At the HSE level, TaNb₃AsBi₃ (Pmm2) shows an average DOS within approximately ±0.2 eV of the Fermi level of 0.194 states/eV per atom.
According to r²SCAN, K3AgC4N4 (R3c) (remark: doubtful) has a harmonic mean of the directional hole effective masses of 8.493 mₑ.
According to PBEsol+SOC, V₃In (Pm3̄n) has an average DOS within approximately ±0.2 eV of the Fermi level of 1.938 states/eV per atom, a maximum local spin moment of 0.195 μ_B and a largest absolute orbital contribution to an atom's magnetic moment of 0.004 μ_B.
According to r²SCAN, AlPd₂ (I4/mmm) has a minimum optical phonon frequency ω_min at the Γ point (imaginary modes negative) of 116.7 1/cm.